Simulation summary

Calculations on a Ga atom (with a share of the trapped electrons; neighbours O at 1.82, 1.88 and 1.91 Å; nearest metal Zn at 2.57 Å; 1.77 Å from the defect) at an O vacancy (charge 0; the missing O was bonded to 2 Ga and 2 Zn; nearest metals Zn at 1.7 Å, Ga at 1.8 Å, Ga at 1.8 Å, Zn at 2.6 Å and Zn at 3.1 Å) in amorphous Ga-Zn mixed oxide with a molar Ga-to-Zn ratio of 1:1 with LAK ΔSCF on r²SCAN geometries (remark: not checked against measurements; a learned potential made the glass) yield a core-level Ga 2p binding-energy shift (relative to its element's mean in the defect-free film) of -0.47 eV.

Calculations on (O₂)_Se defect in isolated 1L 1T-HfSe₂ with rev-vdW-DF2 (remark: depends on the cell's size; the same atoms are lower as another defect; a lower bound, as the guest's own compounds aren't counted; not checked against measurements) yield a formation energy when neutral (Hf-rich, with O from O2 gas) of -6.77 eV and a formation energy when neutral (Se-rich, with O from O2 gas) of -4.86 eV.

Calculations on the aq. reaction producing CH₃COOH + Ge(OH)(GeH₃)₃ from CH₃C(O)OOH + GeH(GeH₃)₃ (undissociated molecules at 1 mol/L in pure water, no explicit solvent) with PBE0-D3(BJ)/SMD//B3LYP-D4 (remark: checked against only a few measurements) yield a Gibbs energy of reaction at 25 °C of -344.7 kJ/mol.

With PBE0-D3(BJ)//ωB97X-D3(BJ), we obtain for the gas-phase dissociative ionization e⁻ + PH2(SiH3) → PH2⁺ + SiH3 + 2 e⁻ (remark: not checked against measurements) a thermochemical threshold energy at 0 K of 12.94 eV.

Calculations on gaseous RuF(CO)4 (name: tetracarbonylfluororuthenium) with PBE0-D3(BJ)//ωB97X-D3(BJ) (remark: not checked against measurements) yield a vertical ionization energy of 8.06 eV, an adiabatic ionization energy of 7.63 eV, a vertical electron affinity of 1.98 eV, an adiabatic electron affinity of 2.63 eV and an anion vertical detachment energy of 3.66 eV.

With scalar-relativistic r²SCAN, we obtain for an isolated pair of neutral Ca and Nb atoms (lowest electronic state found, classical scattering by the repulsive part of the potential, by centre-of-mass energy) (remark: not checked against measurements) a momentum-transfer cross section (at 100 eV) of 4.06 Å², a momentum-transfer cross section (at 300 eV) of 2.47 Å², a momentum-transfer cross section (at 1000 eV) of 1.30 Å² and a momentum-transfer cross section (at 3000 eV) of 0.629 Å².

Calculations on the band of the antisymmetric N-H stretch of NH2 bonded to Si (one mode per cell) at the reacting site before the step N-MoF5* + N2H4 → N-MoF4(NHNH2)* + HF (earlier: MoF6 binds at N-H and loses F as HF; one surface proton had also moved) on β-Si₃N₄(0001) with 6.0 NH₂/nm² and 6.0 NH/nm² (1.5 nm² cell) with rev-vdW-DF2 (remark: such values missed their lab check in r2SCAN+rVV10) yield a harmonic wavenumber of 3485 cm-1.

Calculations on an Ga3≡N• dangling bond near the SiO2/polar GaN interfaces (0.9 Å into the GaN from interface 2, the N face, (000-1), of GaN against SiO2, total charge +1, reaction: N-H + H on an anion → bare N + H2) with hybrid DFT (HSE06) (remark: one path at one site in one model; more than one step, with one saddle converged; the reactants have a lower arrangement; a lower spin state wasn't relaxed; not checked against measurements) yield a forward barrier of 5.65 eV.

Calculations on a vanadium atom occupying a Ga lattice site in GaInO₄Zn (R3m) (ordered model, charge +2, no free-carrier scattering, 1e20 defects/cm³, 300 K, relaxation-time approximation) with PBEsol (partly with r²SCAN force constants) + T-matrix and Boltzmann transport (remark: the same calculation in r2SCAN missed its lab check on dopants that give free carriers; the defect's scattering is probably a little low; the real, disordered material conducts heat much less well) yield a phonon frequency (below which 50% of the heat is carried) of 1.6 THz and a phonon mean free path (below which 50% of the heat is carried) of 220 nm.

Calculations on a V_O complex with 2 N replacing 2 neighboring O, near the a-HfO₂/a-In₂O₃ interface (2.4 Å into the amorphous In2O3 from interface 1) with hybrid DFT (HSE06) (remark: one site in one model; a metastable level; the glass itself may hold the carrier; includes a wider rearrangement of the stack; this method missed its lab check) yield a transition level above valence band of amorphous In2O3 (+1/0) of 1.38 eV.

Calculations on Ir on Zr's site at the I2 stacking fault on (0001) in Zr (P63/mmc) with PBEsol on r²SCAN geometries (remark: not checked against measurements; the reference site may not be converged; a lower structure may be missing) yield a segregation energy (on the site nearest the fault plane, negative if bound) of -0.094 eV and a segregation energy (on the lowest site near the fault, negative if bound) of -0.298 eV.

With hybrid DFT (HSE06), we obtain for the B(Ga)–F(N) complex in wurtzite GaN (P6₃mc) (in its lowest form at each charge) (remark: not checked against measurements) a relaxation volume (charge 0) of -7.1 Å³, a slope of the formation energy with tensile biaxial strain in the (001) plane (charge 0) of 455 meV/% and a slope of the formation energy with tensile strain under uniaxial stress along [100] (charge 0) of 155 meV/%.

Calculations on the dissociation of adsorbed PH into adsorbed H and P on Al/Ni-terminated NiAl(110) with harmonic transition-state theory on RPBE//rev-vdW-DF2 yield a log10 of the forward rate constant in s⁻¹ (200 °C) of 10.8, a log10 of the forward rate constant in s⁻¹ (300 °C) of 11.3, a log10 of the forward rate constant in s⁻¹ (400 °C) of 11.7 and a log10 of the backward rate constant in s⁻¹ (300 °C, per site at unit coverages) of 9.6.

Calculations on a Mo atom (in ClMoO2; bonded to 2 O and Cl, and to Si of the surface) of the adsorbed product of the step Si-H* + MoO2Cl2 → Si-MoO2Cl* + HCl on 4H-SiC(0001), with one H on each top Si atom (coverage 1.02 per nm²) with r²SCAN on r²SCAN+rVV10 geometries (remark: the product may have lower forms; less sure, as electrons probably drifted into a level that the hole pulls down) yield a Bader charge of Mo (with the core hole, counting its charge) of 1.69 e and an adsorbate's gain of Bader electrons with the core hole (which overstates the charge transfer) of 0.61.

With hybrid DFT (HSE06), we obtain for Mg(C) in C (Fd-3m) (in its lowest form at each charge) a transition level above valence band (0/-1) of 2.11 eV, a pressure coefficient of the transition level's height above the valence band (0/-1) of 1 meV/GPa and a pressure coefficient of the transition level's depth below the conduction band (0/-1) of 4 meV/GPa.

Calculations on the reaction O-H* + Ru(EtCp)2 → O-Ru(EtCp)* + EtCpH (Ru(EtCp)2 = bis(ethylcyclopentadienyl)ruthenium) at a full inhibitor layer of butylphosphonic acid (bound by BuPO3H2 + OH* → PC4H10O3* + H2O; 3.4 per nm²) on amorphous TiO₂ with 4.1×10¹⁴ OH/cm² (1.46 nm² cell, gas at 10 Pa) with transition-state theory on r²SCAN+rVV10 (remark: not checked against measurements; from a constrained structure, not a true saddle; its electronic state is in doubt; one patch of a glass that a learned potential made; with estimated vibrations) yield a log10 of the prefactor of the reaction from the adsorbed state in s⁻¹ (250 °C) of 12.7 and a log10 of the rate constant of the reaction from the adsorbed state in s⁻¹ (250 °C) of -71.2.

Calculations on the conversion of adsorbed Ti(NH₃)Br₄ to adsorbed Ti(HBr)(NH₂)Br₃ on the N/Ti-terminated TiN(100) surface with harmonic transition-state theory on optB88-vdW//rev-vdW-DF2 (remark: the same calculation in rev-vdW-DF2 missed its lab check on barriers; a bond is so stretched that an adsorbate may be little more than its pieces; further bonds break past the saddle) yield a log10 of the backward rate constant in s⁻¹ (300 °C) of 10.3.

With r²SCAN+rVV10, we obtain for Ag_3 cluster on monolayer MoS₂ (lowest heaped or upright form) (remark: the program warned about an electronic state) a shortest Ag-Ag distance within the cluster of 2.60 Å, a shortest distance to a surface S atom of 2.48 Å, a net Bader charge on the cluster of 0.48 e, a net Hirshfeld spin moment on the cluster of 0.2 μB and an adhesion energy against the free cluster frozen in this shape (positive if bound) of 1.88 eV.

Calculations on gaseous [Zr(OiPr)4]2 with PBE0-D3(BJ) yield a shortest Zr-O distance (centre to ligand) of 1.930 Å, a longest Zr-O distance (centre to ligand) of 2.233 Å, an intrinsic atomic orbital charge on the central Zr of 1.59 e, a Bader charge on the central Zr of 2.67 e and a distance between the two central atoms of 3.553 Å.

Calculations on Al(CH3)2I adsorbed on Mo(321) with rev-vdW-DF2 (remark: this method missed its lab check on binding energies; some starts fell apart, so it may be short-lived) yield a harmonic free energy of adsorption at 10 Pa (200 °C) of -1.69 eV, a harmonic free energy of adsorption at 10 Pa (300 °C) of -1.39 eV and a harmonic free energy of adsorption at 10 Pa (400 °C) of -1.10 eV.

With optB88-vdW//rev-vdW-DF2, we obtain for the Al(C₂H₅)₂F adsorbate on the Al/Ir-terminated IrAl(110) facet (remark: the same calculation in rev-vdW-DF2 missed its lab check) an adsorption energy (negative if bound) of -2.24 eV and a formation energy (against Al(s), CH4(g), HF(g) and H2(g)) of -0.98 eV.

With rev-vdW-DF2 on r²SCAN+rVV10 geometries, we obtain for one Kr atom in glassy Si₄O₅N₂ (at one cell's bottleneck, in a ring of 7 Si, 3 N and 4 O atoms, centred 2.1 Å from the nearest atom of the undisturbed glass, closest contact Kr to O 2.56 Å) (remark: not checked against measurements; a learned potential made the glass) a barrier to permeation (highest point of the easiest path through the glass, relative to the free gas) of 3.43 eV and a barrier to diffusion (highest point of the easiest path through the glass, relative to the lowest site) of 3.20 eV.

With transition-state theory on HSE06-D3(BJ)//r²SCAN+rVV10, we obtain for the reaction OH* + AcOH → OAc* + H2O (AcOH = acetic acid) on amorphous MoO₃, OH coverage 4.1 nm⁻² (native MoOx model) (1.46 nm² cell, gas at 10 Pa) (remark: r2SCAN+rVV10 missed its lab check on sticking probabilities; a lower path may exist; one patch of a glass that a learned potential made) a Arrhenius activation energy of the reaction from the adsorbed state (250 °C) of 0.56 eV, a log10 of the rate constant of the reaction from the adsorbed state in s⁻¹ (250 °C) of 6.9, a log10 of the reverse rate constant in s⁻¹ (250 °C) of 11.9 and a log10 of the reaction probability per collision (250 °C) of -2.8.

Calculations on the removal of one surface atom as Ni(g) on surface formed by adsorbing 10.6 Cl per nm² on clean NiSi(010) (Miller indices in the Pnma cell whose shortest axis is b) (1.13 nm² cell) with r²SCAN+rVV10 (remark: not checked against measurements; a rebuilt layer, which a real surface needn't reach; an upper bound; the starting surface has a lower form) yield a removal energy (at the easiest site found, with any ligands taken from the surface) of 5.59 eV.